Calculated properties

amorphous SiO2 surface with 1.4 free OH/nm², etch step (*O)2SiF2 + HF(g) + HF(g) → (*O)SiF3 + *OH + HF(g) (HF breaking the Si-O back bond, with a second HF as the proton's relay; once the site has reacted with 1 HF), Si site with initial bond lengths Si-F 1.58, 1.58 Å and Si-O 1.59, 1.60 Å, breaking the 1.60 Å bond, 1.45 nm² cell; HSE06-D3(BJ)//r2SCAN+rVV10 (remark: not checked against measurements; a better way to the gas may need less; one patch of a glass that a learned potential made; one site of one small amorphous model; the surface is metastable, as it has a lower form); E_des of the gaseous product 0.45 eV
gas-phase dissociative ionization e⁻ + ZnMe(NiPr2) → ZnMe⁺ + NiPr2 + 2 e⁻; ωB97M-V//ωB97X-D3(BJ) (remark: not checked against measurements); thermodynamic threshold (T = 0 K) 10.36 eV
H-covered pseudomorphic Si0.75Ge0.25(001)-2×1 with the in-plane lattice of Si, film strain −1.0%, reaction Si2H6(g) + H* → SiH3* + SiH4(g) (exchange with a surface group; the molecule's Si atom gives one of its own H atoms to the leaving group, and takes the surface's) at a surface Si atom, periodic surface cell, 2.36 nm²; HSE06-D3(BJ)//r2SCAN+rVV10 (remark: not checked against measurements; one random arrangement of the alloy); adsorption energy before reaction, E(adsorbed) − E(separated) -0.55 eV; E(separated products) − E(separated reactants) -0.40 eV; energy of the adsorbed products relative to the separated reactants, before desorption -0.62 eV; energy required to desorb the gaseous product 0.23 eV
gaseous AlH(NMe3), name: hydrido(trimethylamine)aluminium; binary-encounter-Bethe (BEB) theory on Hartree-Fock orbitals with an ωB97M-V threshold (remark: not checked against measurements); maximum total electron-impact ionization cross section 14.8 Å²; electron energy at the peak of the ionisation cross section 64 eV
amorphous In-Ga-Zn oxide (In:Ga:Zn = 3:1:1), In atom (with a share of the trapped electrons; neighbours O at 2.11, 2.24, 2.27 and 2.31 Å; nearest metal In at 2.85 Å; 1.9 Å from the defect) at an O vacancy (charge 0; the missing O was bonded to 4 In; nearest metals In at 1.9 Å, In at 2.0 Å, In at 2.6 Å, In at 2.6 Å and In at 3.6 Å); HSE06 ΔSCF on r2SCAN geometries (remark: not checked against measurements; a learned potential made the glass); In 3d XPS binding energy shift vs. the mean over In atoms in the defect-free film -0.10 eV
amorphous ternary oxide containing indium and gallium in a mole ratio of 3 to 1, O atom (of those within 4 Å) whose 1s level changes most at an O vacancy (charge +2); LAK ΔSCF on r2SCAN geometries (remark: not checked against measurements; a learned potential made the glass; without the cell's charged background, about 0.2 eV higher per unit of positive charge; some sites include a lasting rearrangement of the glass); average O 1s binding energy shift of 16 sites with respect to the O average in the defect-free film 0.39 eV; O 1s core-level binding energy shift relative to the O average in the defect-free film (minimum over 16 sites) -0.09 eV; O 1s chemical shift with respect to the average O 1s binding energy in the defect-free film, highest of 16 sites 1.13 eV; average O 1s BE shift for the 5 sites with 2 In and 1 Ga nearest neighbors (vs. the O mean in the defect-free film) 0.33 eV; average O 1s BE shift for the 4 sites with 3 In and 1 Ga nearest neighbors (vs. the O mean in the defect-free film) 0.27 eV; avg. ΔBE(O 1s) (4 sites bonded to 4 In, vs. mean O BE of the defect-free film) 0.32 eV
hydroxylated m-ZrO2(-111) with 4.5 × 10¹⁴ bridging OH/cm², H2O adsorbed on a full inhibitor layer of acetylacetone (enol) (bound by Hacac + OH* → C5H7O2* + H2O; 3.0 per nm²), simulation cell cross-section 1.33 nm²; rev-vdW-DF2//r2SCAN+rVV10 (remark: r2SCAN+rVV10 missed its lab check on layers' densities and losses); adsorption energy for molecular (undissociated) adsorption, negative if favourable -0.73 eV
gaseous PtBr4, name: platinum tetrabromide; ωB97M-V//ωB97X-D3(BJ); Br 4p AO contribution to the excess-electron MO (optimized anion) 60 %; Pt 5d AO contribution to the excess-electron MO (optimized anion) 40 %; rms radius of the added electron's orbital at the anion equilibrium geometry 2.3 Å
reaction MoOF4(g) + 3 CO(g) → Mo(s) + 2 CF2O(g) + CO2(g); rev-vdW-DF2 (remark: this method missed its lab check, putting depositions too far uphill); reaction energy (electronic) 0.50 eV; free energy change of the reaction at 200 °C, 1 bar of each gas 1.58 eV; free energy change of the reaction at 300 °C, 1 bar of each gas 1.77 eV; free energy change of the reaction at 400 °C, 1 bar of each gas 1.96 eV
wurtzite InN [P63mc, no. 186], Y dopant on an In site (Y(In)); r2SCAN; QTAIM charge of the Y atom with the defect in the 0 charge state 2.01 e
gaseous CoBr(CO), name: bromo(carbonyl)cobalt; ωB97M-V//ωB97X-D3(BJ); energy change of the cation on relaxation from the neutral geometry -0.39 eV
InGaZnO4 in the amorphous state, O atom (bonded to 2 In and 1 Ga; 3.85 Å from the defect) at interstitial H (charge -1; as a hydroxyl; nearest metals Ga at 2.2 Å, Zn at 2.4 Å, Ga at 2.4 Å, In at 2.9 Å and Ga at 3.0 Å); r2SCAN (remark: such values missed their lab check; a learned potential made the glass; metals trap two of the electrons, and in HSE06 such forms are almost never as stable as charge +1; includes a lasting rearrangement of the glass); nuclear quadrupole coupling constant C_Q of ¹⁷O 5.41 MHz; EFG asymmetry parameter η 0.67
Ni1 Si1 [Pnma, no. 62], MnP structure with b < a < c, under uniaxial tensile stress in the [100] direction; PBEsol (remark: not checked against measurements; not well converged with the k-mesh, so an early peak may not be real); ε_eng at peak tensile stress 3.8 %
gas-phase dissociative electron attachment e⁻ + BCl3(NHMe2) → BCl2(NHMe2)⁻ (as loosely held pieces) + Cl; ωB97M-V//ωB97X-D3(BJ) (remark: not checked against measurements); thermodynamic threshold (T = 0 K) 4.70 eV
NO adsorbed on Co(0001); rev-vdW-DF2; minimum adsorbate–surface N–Co distance 1.88 Å; length of the N–O bond in the adsorbed state 1.22 Å
bare ZrN(100), etch step *NH + HBr(g) → Br (on 1 Zr) + *NH-H (HBr splitting its H-Br bond; once the site has reacted with 1 HBr), 1.36 nm² cell; transition-state theory on RPBE//r2SCAN+rVV10 (remark: not checked against measurements; a barrierless path may exist; its electronic state is in doubt); log10(rate/s⁻¹) per free site, from the gas at 1 Torr and 600 °C 1.8; log10(k/s⁻¹) from the adsorbed state at 25 °C 5.2; log10(k/s⁻¹) from the adsorbed state at 250 °C 8.6; log10(k/s⁻¹) from the adsorbed state at 600 °C 10.4
amorphous In-Ga oxide (In:Ga = 1:1), O atom (bonded to 3 Ga; 2.73 Å from the defect) at an O vacancy holding one H (charge -1; as H on metal; the missing O was bonded to 1 In and 2 Ga; nearest metals Ga at 1.9 Å, Ga at 2.0 Å, In at 2.2 Å, In at 3.1 Å and Ga at 3.2 Å); HSE06 on r2SCAN geometries (remark: such values missed their lab check; a learned potential made the glass; it may ionize in a larger cell; metals trap two of the electrons, and in HSE06 such forms are almost never as stable as charge +1); nuclear quadrupole coupling constant C_Q of ¹⁷O 4.60 MHz
Sr-substituted Pbca ZrO2 (antipolar orthorhombic), Sr/(all cations) = 3.12%, compensating O vacancy site fraction = 1.56%, in-plane cell vectors of the polar phase's (001) plane scaled by 0% biaxial strain, own orientation of lowest energy, one special quasi-random Zr31SrO63 cell; r2SCAN+rVV10 (remark: not checked against measurements); energy relative to the polar orthorhombic Pca2_1 film -12.0 meV per formula unit
diamond cubic Si [Fd-3m], Bi on Si's site, in its lowest form at each charge; HSE06; isotropic elastic dipole in charge state 0 (positive for lattice expansion) 8.1 eV
an extra H atom in amorphous Ta36Si14N50, mean over cells; r2SCAN (remark: not checked against measurements; a cell of the glass isn't fully settled; a learned potential made the glass); zero-point correction to the solution energy at the most stable site (from H2 gas) 0.10 eV; zero-point correction to the activation energy of permeation (from H2 gas) 0.06 eV; zero-point correction to the activation energy of diffusion -0.04 eV
Ru1 Si1 [Pm-3m, no. 221], missing Ru atom (v(Ru)); PBEsol + dilute-defect thermodynamics with r2SCAN vibrations (remark: the same calculation in r2SCAN missed its lab check on diffusion in compounds); log10 of the equilibrium defect site fraction (per lattice site) at 400 °C, on-stoichiometry -5.7; lg cd at thermal equilibrium, 400 °C, +0.2 at.% Ru off stoichiometry, cd per lattice site -8.9; lg cd at thermal equilibrium, 400 °C, +0.2 at.% Si off stoichiometry, cd per lattice site -2.4
H_i in a-Ga-Zn-O (Ga:Zn = 1:1), q = -1, H–Zn = 1.60 and 1.86 Å, nearest O at 2.40 Å from H; r2SCAN (remark: a learned potential made the glass; this method's wavenumbers just missed their lab check); highest H vibrational frequency in the harmonic approximation 1653 cm-1; net Bader charge of H -0.44 e
AlCl3* on β-Ga2O3(010) fluorinated with 2.9 on-top and 8.7 bridging F per nm², molecularly adsorbed at 0.73 per nm²; ωB97M-V//r2SCAN+rVV10 (remark: not checked against measurements; the surface is metastable, as it has a lower form); adsorption energy relative to ½ Al2Cl6 -1.79 eV
4H-SiC(0001), with one OH on each top Si atom, reaction O-H* + Hf(NMe2)4 → O-Hf(NMe2)3* + HNMe2 (first ligand exchange), periodic surface cell, 0.98 nm²; ωB97M-V//r2SCAN+rVV10 (remark: r2SCAN+rVV10 missed its lab check on barriers; a barrierless path may exist; a lower path may exist; on the hexagonally stacked one of this polytype's two terraces); surface reaction barrier from the adsorbed reactant, E_act 0.21 eV; ΔETS with reactants at infinite separation as reference -0.71 eV
a-In–Ga–Zn–O with cation ratio In:Ga:Zn = 1:1:4, O atom (bonded to 1 Ga and 2 Zn at 1.81 to 2.03 Å), pristine, quenched model 1; HSE06 on r2SCAN geometries (remark: such values missed their lab check; a learned potential made the glass); nuclear quadrupole coupling constant C_Q of ¹⁷O 4.03 MHz
TiN/Al0.67Sc0.33N/TiN stack in short circuit ((0001)-oriented wurtzite film, Ti-terminated (111) electrodes), 8 cation planes thick, ordered alloy with zigzag chains of the rarer cation, rock-salt TiN strained to fit the film, abrupt single-domain model, with 2/3 N added for each outermost cation at its top interface, at the top electrode; PBEsol on r2SCAN+rVV10 geometries (remark: the same calculation in r2SCAN+rVV10 missed its lab check; the electrode is strained by up to 5.6%; an electrode reconstructed; includes any change in the interface's bonding); n-type SBH difference between polarization states (away from minus toward the electrode) 0.15 eV
Ti-alloyed polar Pca2₁ Hf0.5Zr0.5O2 with Ti on 6.25% of cation sites, uniform switching through the tetragonal structure, (111) film, ε_biax = -2%, one quasirandom Hf15Zr15Ti2O64 cell; r2SCAN+rVV10 (remark: this method missed its lab check; real films switch at far lower fields); forward-switching intrinsic Ec, from the steepest gradient of the energy–polarization path 11.2 MV/cm; intrinsic coercive field from the maximum slope of the switching path, backward 10.2 MV/cm
single Fe adatom on a free-standing pristine InSe monolayer; RPBE on r2SCAN+rVV10 geometries (remark: not checked against measurements; may not be converged; assumes that the spin changes freely); energy barrier for passing through the monolayer from its lowest-energy site 1.18 eV
a-In–Ga–Zn–O with cation ratio In:Ga:Zn = 2:1:2, O atom (bonded to 3 In and 1 Ga; 2.97 Å from the defect) at interstitial H (charge -1; as a hydroxyl; nearest metals Zn at 2.4 Å, In at 2.5 Å, Zn at 2.7 Å, Zn at 2.7 Å and In at 2.9 Å); r2SCAN (remark: such values missed their lab check; a learned potential made the glass; metals trap two of the electrons, and in HSE06 such forms are almost never as stable as charge +1; includes a lasting rearrangement of the glass); nuclear quadrupole coupling constant C_Q of ¹⁷O 3.36 MHz; EFG asymmetry parameter η 0.43
Hf1 Si2 [Cmcm, no. 63], missing Hf atom (v(Hf)); PBEsol + dilute-defect thermodynamics (remark: the same calculation in r2SCAN missed its lab check on diffusion in compounds); effective formation energy at 300 °C in the stoichiometric crystal 0.83 eV; effective defect formation energy E_f,eff from the local Arrhenius slope of concentration at 300 °C, off-stoichiometric with 0.2 at.% excess Hf 2.48 eV; effective defect formation energy E_f,eff from the local Arrhenius slope of concentration at 300 °C, off-stoichiometric with 0.2 at.% excess Si 0.00 eV
dissociation of rearranged MnO3Cl⁺ into MnO2Cl⁺ and O in the gas phase; ωB97M-V//ωB97X-D3(BJ) (remark: not checked against measurements; unsure, as CCSD(T) disagrees; the double hybrid and the other functionals disagree; spin-contaminated); dissociation energy (T = 0 K) 3.21 eV
La2O3(0001) (hexagonal, hydroxylated, 10.0 OH/nm²), C atom (in C6H18HfN3; bonded to 3 H and N; one of 6 alike) of the adsorbed product of the step O-H* + Hf(NMe2)4 → O-Hf(NMe2)3* + HNMe2, adsorbed at an areal density of 0.83/nm²; r2SCAN+rVV10 (remark: one of several forms of this termination; the surface is metastable, as it has a lower form; the product may have lower forms); shortest C–H bond length 1.09 Å; longest C-H bond distance 1.11 Å; C-N bond distance 1.45 Å; height relative to the topmost heavy atom of the surface before adsorption 2.2 Å